Simulation summary

With ωB97M-V/C-PCM//B3LYP-D4, we obtain for HCl + SiF3(NHSiH3) → SiF3Cl + SiH3(NH2) (in water) (in pure water, 1 M undissociated molecules, continuum solvation only) (remark: checked against only a few measurements) a Gibbs free energy of reaction at 25 °C of 1.1 kJ mol⁻¹. Calculations on a substitutional La impurity in cubic carbon in #227 (at the chemical-potential limit giving the lowest formation energy, Δμ(La) = -1.17 eV, Δμ(C) = 0.12 eV (elemental references)) with r2SCAN with HSE06 band edges (remark: not converged with the cell's size; the defect may not keep this charge in a larger cell; an unsure finite-size correction; not checked against measurements) yield a defect formation energy at the valence band maximum (q = +3) of 20.15 eV. Calculations on an interstitial Al atom in 3C-carborundum (Δμi = 0 for all elements, relative to the elemental phases) with r2SCAN with HSE06 band edges (remark: a lower state may be missing; an unsure finite-size correction; not checked against measurements) yield a ΔHf (EF = E_VBM + Eg/2) of 4.38 eV and a lowest-formation-energy charge state at midgap of 3 e. Calculations on Ir(C2H4) adsorbed on Ir(111) with optB88-vdW//rev-vdW-DF2 (remark: the same calculation in rev-vdW-DF2 missed its lab check) yield an energy of formation from Ir(s), CH4(g) and H2(g) of 2.04 eV. With optB88-vdW//rev-vdW-DF2, we obtain for the reaction RhH(CO)4* + H* → Rh(CO)4* + H2* on the Rh(111) surface (remark: this method puts whole depositions too far uphill; a bond is so stretched that an adsorbate may be little more than its pieces; a ligand is bound by another atom than usual) a reaction energy relative to isolated adsorbed species, without coadsorbate interactions of -0.32 eV. Calculations on a Zn atom (neighbours O at 1.89, 1.96, 1.97 and 2.04 Å; nearest metal In at 3.05 Å) in amorphous In-Ga-Zn oxide (In:Ga:Zn = 2:1:1) (defect-free, quenched sample 7) with r2SCAN ΔSCF (remark: not checked against measurements; a learned potential made the glass) yield a ΔEB(Zn 2p) with respect to the pristine-film Zn average of -0.40 eV. With r2SCAN+rVV10, we obtain for C2H6 on the silanol-free α-quartz SiO2(0001) surface terminated by Si–O–Si bridges (adsorbed without dissociation, 0.70/nm²) a shortest nonbonded distance from H of the adsorbed species to O of the substrate surface of 2.65 Å, a maximum change in C–H bond length upon adsorption of 0.001 Å and a largest C-C bond length change, adsorbed minus free molecule of 0.001 Å. Calculations on a native Lu interstitial in cubic Al3Lu intermetallic in #221 with RPBE (remark: the same calculation in r2SCAN missed its lab check on diffusion in compounds; its lowest form is Lu on Al's site plus Al interstitial; a lower path may exist) yield a migration barrier of 0.65 eV, an Ea of diffusion including the defect formation energy, stoichiometric compound at 300 °C of 3.71 eV and an Em relative to the lowest metastable minimum on the path of 0.65 eV. With rev-vdW-DF2//r2SCAN+rVV10, we obtain for the reaction HfCl4 → HfCl3* + Cl* at a full inhibitor layer of butanethiol (bound by BuSH → C4H9S* + H*; 5.1 per nm²) on bare C54-TiSi2(001) (1.57 nm² cell) (remark: not checked against measurements; other bonds change too; the inhibitors move aside, over an unknown barrier; the slab has a lower form) a ΔE, separated reactants → adsorbed products of 1.32 eV. With r2SCAN with HSE06 band edges, we obtain for As on Al's site in InAl7N8 in Cm (an ordered alloy, on the 2a site with 4 N neighbours at a mean 1.91 Å) (remark: a charge may not be stable; the host's gap may be too narrow) a transition level ε(0/-1) measured from the VBM of 4.15 eV, a transition level ε(0/-1) measured down from the CBM of 0.38 eV, a transition level ε(-1/-2) measured from the VBM of 4.37 eV and a transition level ε(-1/-2) measured down from the CBM of 0.16 eV. Calculations on CH3CH2CH2CH* → CH3CH2CH2C* + H* on Si-terminated HfSi(210) (b < c < a) with rev-vdW-DF2 (remark: this method missed its lab check) yield a forward barrier Ea,fwd, referenced to the adsorbed reactant of 1.11 eV. With TASK, we obtain for an O vacancy with 2 N in place of 2 O beside it near the interface of amorphous SiO2 on amorphous InGaZnO4 (z = 1.3 Å into amorphous InGaZnO4, with z = 0 at interface 1) (remark: one site in one model; the glass itself may hold the carrier; the defect moves or rebonds away from this site; includes a wider rearrangement of the stack; an unsure charge correction; the same calculation in HSE06 missed its lab check) a defect level (+3/+2) above EV of a-InGaZnO4 of 0.80 eV. With scalar-relativistic r2SCAN, we obtain for a neutral N atom interacting with a neutral Pt atom in vacuum (lowest electronic state found, unrestricted calculation) a N↑ − N↓ at 0.5 Å separation of 3, a N↑ − N↓ at 0.6 Å separation of 3, a N↑ − N↓ at 0.7 Å separation of 1, a N↑ − N↓ at 0.8 Å separation of 1, a N↑ − N↓ at 0.9 Å separation of 1 and a N↑ − N↓ at 1 Å separation of 1. With r2SCAN, we obtain for a Rh-for-Ta substitution in B-tantalum(V) oxide in #15 (remark: the spin is unsure) an on-site magnetic moment of Rh in the -1 charge state, integrated over the PAW sphere of 0.59 μB and an on-site magnetic moment of Rh in the -3 charge state, integrated over the PAW sphere of 0.55 μB. Calculations on Ta(CH3)Cl adsorbed on Si-terminated TaSi2(10-12) with rev-vdW-DF2 (remark: this method missed its lab check) yield an energy of formation from Ta(s), CH4(g), HCl(g) and H2(g) of -1.19 eV. With r2SCAN-D4//ωB97X-D3(BJ), we obtain for the gas-phase dissociative ionization e⁻ + Ir(iPr-amd)(CO)2 → Ir(CO)2 + iPr-amd⁺ (rearranged) + 2 e⁻ (iPr-amd: N,N'-diisopropylacetamidinato) (remark: not checked against measurements) a 0 K thermochemical limit for the reaction of 10.21 eV.